Computed values

[r2SCAN on r2SCAN+rVV10 geometries] slab model of the orthorhombic Pca21 ZrO₂ (001) surface (free-standing, 6 cation layers), polar direction c, 1×2 lateral cell, positive face capped with 2 OH⁻ and negative face with 2 H⁺, 1 Be atoms on the Zr sublattice and 1 vacant O site per 53 Å² cell, dopants confined to the outermost cation layer of the negative-polarity face (remark: not checked against measurements; sensitive to the arrangement of H): change on doping in the vacuum-level step (polarization's positive face minus polarization's negative face) = -0.33 eV
[ωB97M-V/SMD//B3LYP-D4] Al–N bond cleavage in Al(OH)₂(H₂O)-NHAl(OH)₂(H₂O) (a cluster model of AlN) by HF₂⁻ in aqueous solution, 3 extra explicit H2O, [etchant] = 1 M, incoming ligand coordinates to the metal first (remark: this method missed its lab check; includes the metal's uptake of water; the metal may hold too few waters; forms with a further bridge, which can be much lower, were left out): electronic energy of the first transition state relative to the separated reactants (Al-F forms) = -79.9 kJ/mol, electronic energy of the first intermediate relative to the separated reactants (with the bond whole and a new group other than water on the metal) = -137.5 kJ/mol, electronic energy of the second transition state relative to the separated reactants (Al-F forms) = -116.1 kJ/mol
[PBEsol] monoclinic ZrO₂, space group P21/c, doped with terbium (18.8% of cation sites) and containing 4.69% compensating oxygen vacancies, unstressed, disorder represented by a single Zr₂₆Tb₆O₆₁ quasirandom cell (remark: not checked against measurements; the polar phase is strongly distorted; a more distorted form of the stress-free polar phase is lower): energy relative to the polar Pca21 phase = -20.7 meV per formula unit
[rev-vdW-DF2] transition state for O diffusion into Si-terminated IrSi(011), axes b < a < c, the most weakly bound atom of an adsorbed layer of 5.1 O atoms/nm² (4 per cell), with the others left on the surface, between its most stable site up to 2.15 Å deep and that 2.15 to 4.3 Å deep (remark: the layer reconstructs the surface, and other reconstructions may be lower; a whole plane shifted sideways, so it may depend on the slab's size; the saddle leads to a state with a displaced host atom; the saddle leads to a state with another adatom moved): vibrational frequency of O in the fixed host (lower of two modes across the path) = 426 cm⁻¹, vibrational frequency of O in the fixed host (higher of two modes across the path) = 509 cm⁻¹